Calculated properties

* monoclinic Al2Ga4N5P (Cm), C_P center, 1 out of 6: HSE06 (remark: doubtful: the cells may be in different spin or electronic states, so their differences needn't come from the stated change) calculated width of the largest electronic gap close to E_F 0.393 eV
* orthorhombic CaGa2Ni(001) surface (Cmcm), 17.2-Å-thick slab: r2SCAN work function φ 4.16 eV
* La2AgCu (Pmn21), (100) surface, 7.0 Å film: HSE06 electronic DOS in a window of about ±0.2 eV centered on the Fermi energy 0.775 states/eV per atom
* rhombohedral Au4Nb (R-3m): PBEsol mean atomic volume 17.1 Å3/atom
* tetragonal Cu8Sn (I4/mmm): HSE06 calculated VBM–CBM gap 0.00 eV
* HgSe (Pmmn), (100) surface, 4.3 Å film: LDA ionization energy 5.62 eV; vs experiment: HgSe (F-43m): ionisation energy = 5.8 eV (photoelectric threshold)
* tetragonal Au4GaLa2Si3 (P-4m2), neutral La_Au center (site 1 of 3), supercell size: 30 atoms, reference: pure elements: TM (remark: doubtful: it includes the strain energy of another functional's geometry) energy of formation 1.38 eV
* orthorhombic AuCs3Ge4(100) surface (Pmmn), 17.8-Å-thick slab: r2SCAN calculated VBM–CBM gap 0.60 eV
* tetragonal Be12W (I4/mmm): MS1 electronic DOS in a window of about ±0.4 eV centered on the Fermi energy 0.145 states/eV per atom
* tetragonal AuClFrI2 (I4/mmm): r2SCAN+D4 electron effective mass m* 0.27 m_0
* rhombohedral Al5AsPSb3(11-20) surface (R3m), 8.4-Å-thick slab: HSE06 ionization energy 5.49 eV
* PtVMoSe6, neutral Se vacancy (next to 2 Mo and 1 Pt) in a sheet, 27-atom cell: r2SCAN (remark: doubtful) work function φ 5.35 eV
* monoclinic F2O3Sr4(010) surface (C2/m), 7.2-Å-thick slab: r2SCAN ⟨d_NN⟩ 2.348 Å, vertical distance between the film's topmost and bottommost nuclei 5.554 Å, shortest interatomic distance d_min 2.267 Å
* orthorhombic CaPd2Sn(100) surface (Pna2_1), 3.7-Å-thick slab: r2SCAN electronic DOS in a window of about ±0.2 eV centered on the Fermi energy 0.550 states/eV per atom
* YAlO3 (R-3c), neutral Al-on-Y antisite, 40-atom cell, from the pure elements: PET-OMat-S (machine-learned potential) energy of formation 3.23 eV
* monoclinic GePdZr (P2_1/m), neutral v_Zr center (next to 5 Ge, 6 Pd and 4 Zr), 36-site supercell: r2SCAN (remark: doubtful: the average over energy may be far from the value at the Fermi level itself, and can even change the other way) electronic DOS in a window of about ±0.4 eV centered on the Fermi energy 0.347 states/eV per atom